DFT results

compound  space group  method  result
HfZrCr4  F-43m  SG4  average DOS within approximately ±0.4 eV of the Fermi level 0.779 states/eV per atom
RbS₄TlY₂  P6̄m2, no. 187  PBEsol+SOC  calculated energy band gap 1.74 eV